Calculated properties

Within HSE06, orthorhombic SnPd (remark: doubtful: it includes the strain energy of another functional's geometry) is found to have a formation energy of -0.67 eV per atom.
Within r2SCAN-L, WTaGe in P6̄2m is found to have a formation energy of -0.09 eV per atom.
Within r²SCAN, Sc₃As₂S in P3̄m1 is found to have a formation energy of -1.82 eV per atom.
Within r2SCAN+SOC, AlHf₄P in I422 (remark: doubtful: it includes the strain energy of another functional's geometry) is found to have a formation energy of -0.76 eV per atom.
Within WC, CaGaBSnO6 in R3 (remark: doubtful: this method may have relaxed the cell to another structure than the given one) is found to have a formation energy of -2.13 eV per atom.
Within LDA, VTaZnO₆ in Cm (remark: doubtful: it includes the strain energy of another functional's geometry) is found to have a formation energy of -2.60 eV per atom.
Within r²SCAN, WVTaSi₆ in Fmm2 is found to have a formation energy of -0.35 eV per atom.
Sc2Mo2BC2 in P1 was studied in HSE06, where its formation energy equals -0.41 eV per atom.
Within r2SCAN+rVV10, Co2Pt2Cu3 in R3m (remark: doubtful: it includes the strain energy of another functional's geometry) is found to have a formation energy of 0.03 eV per atom.
Within r²SCAN, NiPd₅GeSi₂ in Amm2 is found to have a formation energy of -0.58 eV per atom.
ZnAu₂Ca₂ in P4/mbm was studied in r²SCAN, where its formation energy equals -0.64 eV per atom.
Within LDA, CdK₂SiTe₄ in I4̄2m (remark: doubtful: it includes the strain energy of another functional's geometry) is found to have a formation energy of -0.57 eV per atom.
Within BEEF-vdW, Ca2Cu2PAs in P-6m2 is found to have a formation energy of -0.83 eV per atom.
RuAg2SOF4 in Cm was studied in rev-vdW-DF2, where its formation energy equals -1.05 eV per atom.
Within MACE-MPA-0 (machine-learned potential), dicobalt boride in I4/mcm is found to have a formation energy of -0.26 eV per atom.
Within MACE-MPA-0 (machine-learned potential), Bi₂Ba₂O₅ in Pnma is found to have a formation energy of -2.08 eV per atom.
Within PET-MAD-S 1.6+D3(BJ) (machine-learned potential), a 2D sheet of RhSbSe₄ in C2/m (layer number N = 1) is found to have a formation energy of -0.29 eV per atom.
Within SevenNet-0+D3(BJ) (machine-learned potential), Zn3SnSi2O9 in C2 is found to have a formation energy of -1.94 eV per atom.
SrAg2Te2 in P-3m1 was studied in HSE06, where its formation energy equals -0.90 eV per atom.
Within r²SCAN, In₂Hf₆N in P3̄m1 is found to have a formation energy of -0.60 eV per atom.
Au₅Ti₃ in P4/mmm was studied in AM05 (remark: doubtful: it includes the strain energy of another functional's geometry), where its formation energy equals -0.42 eV per atom.
Within TM, Ba₂C₂Br in C2/c is found to have a formation energy of -0.86 eV per atom.
Al₈Cu₃Co₃Ni₂ in Amm2 was studied in PBEsol, where its formation energy equals -0.48 eV per atom.
GeTeSe in P2₁/c was studied in rev-vdW-DF2, where its formation energy equals -0.08 eV per atom.
Within HSE06, Ag₂SiSTe₂ in Cmc2₁ is found to have a formation energy of -0.22 eV per atom.
Within LDA, WTaSi₄ in P4/mmm (remark: doubtful: it includes the strain energy of another functional's geometry) is found to have a formation energy of -0.46 eV per atom.
Within PBEsol, Nb₃Ta₅O₁₂ in P1 is found to have a formation energy of -2.50 eV per atom.
TiSn3S8 in P2/m was studied in r2SCAN+D3(BJ), where its formation energy equals -0.79 eV per atom.
GaHg₂NaO₄ in I4̄2m was studied in PBEsol, where its formation energy equals -1.07 eV per atom.
Within rVV10, NiI₃ in R3̄ is found to have a formation energy of -0.48 eV per atom.
Within PBEsol, Rb₂Cs₂TeSSe₄ in Cm is found to have a formation energy of -0.81 eV per atom.
Within PET-OMAD-S (machine-learned potential), Zn₂Zr₄S in C2/m is found to have a formation energy of -0.68 eV per atom.